{"compound": "the gas-phase dissociative electron attachment e⁻ + TaHF2 → TaHF⁻ + F", "method": "r²SCAN-D4//ωB97X-D3(BJ)", "remark": "not checked against measurements; a ground state's spin is unsure", "thermochemical threshold energy at 0 K [eV]": 6.12}
{"compound": "amorphous InGaZnO4 network", "system": "reaction In-O + H2O → In-OH + H-O of one molecule with one In-O bond, one In–O bond (2.12 Å, chosen for a low saddle-point energy), In under attack 6-fold coordinated by O, leaving O shared by 1 Zn and 2 In at 116° and 138° to the bond", "method": "r²SCAN on r²SCAN+rVV10 geometries", "remark": "barely checked against measurements; a learned potential made the glass; other bonds change too; probably about 0.2 eV too low, to judge by coupled cluster on molecules; the search is unsure in glasses with a metal; the attacked bond doesn't fully break", "transition-state energy (relative to the free gas and the empty glass) [eV]": 0.08}
{"compound": "O vacancy with added H near the amorphous SiO2/amorphous InGaZnO4 interface (model 2)", "system": "1.8 Å deep in a-SiO2, measured from interface 2", "method": "HISS", "remark": "one site in one model; the passivant doesn't stay bonded at the defect; its depth differs with its charge; not checked against measurements", "passivation reaction energy (negative if exothermic) exchanging atoms with H2 molecules (Fermi level at mid-gap of amorphous InGaZnO4) [eV]": -1.27}
{"compound": "the gas-phase reaction YCl2(NCO) → YCl2 + NCO", "method": "r²SCAN-D4//PBE0-D3(BJ)", "remark": "not checked against measurements", "bond dissociation enthalpy at 298 K [kJ/mol]": 503.5}